First-principles data

compound & space group & theory & result \\
\hline
rhombohedral In₃Ga₂As₄Sb & R3m, rhombohedral & PET-OMAD-S (machine-learned potential) & G_VRH 8.79 GPa; modulus of elasticity (Hill average) 24.95 GPa; elastic stiffness constant C11 81.07 GPa; elastic stiffness constant C12 37.58 GPa; elastic stiffness constant C13 31.41 GPa; elastic stiffness constant C33 104.5 GPa \\
tetragonal Co₄NbV₃ & I4/mmm, tetragonal & PET-OMat-S (machine-learned potential) & G_VRH 64.56 GPa; modulus of elasticity (Hill average) 175.6 GPa; highest Gamma-point phonon wavenumber of the calculated cell 319.4 1/cm; enthalpy of mixing ΔH_mix from the P4/mmm end members CoV and CoNb 33.31 meV/atom; polycrystalline Poisson's ratio ν (Hill average) 0.360; longitudinal sound velocity v_l (polycrystalline) 6.048 km/s \\